Calculated properties

ZrPtGe2 (Pmn21), (100) surface, 8.1 Å film; LDA; near-Fermi-level density of states (DOS, window half-width ≈ 0.2 eV) 0.499 states/eV per atom
ordered Ge0.5Si0.5O2 (110) (#20), 5.1 Å film; HSE06@PBE; calculated band gap 5.98 eV
Hf2ZrTi2N5 (#139), oxygen replacing nitrogen (next to 4 Hf, 1 Ti and 1 Zr), 20% O; PBE; lattice parameter a 3.146 angstrom; c-axis lattice parameter 22.36 angstrom; average distance from the dopant site to its 6 nearest neighbors 2.262 angstrom; relative change in volume per atom 0.076 %
TaWMoSi6 (100) (#42), 4.6 Å film; PBEsol; near-Fermi-level density of states (DOS, window half-width ≈ 0.2 eV) 0.645 states/eV per atom
TiNbFe4 (P63mc); PET-OMat-S (machine-learned potential); compression modulus 120 GPa
Ge3Si3N8 (R3), C substituting for N (next to 2 Ge and 1 Si), 1 in 16; HSE06@PBE (remark: doubtful); calculated largest gap near EF 2.261 eV
SnSiO4 (Cmmm), neutral O vacancy (4-fold site), 24-atom cell; PBE0@PBE; calculated largest gap near EF 4.144 eV; calculated energy gap between occupied and unoccupied states 4.144 eV
HfTi2Nb3N6 (#12); PW91; calculated band gap 0.00 eV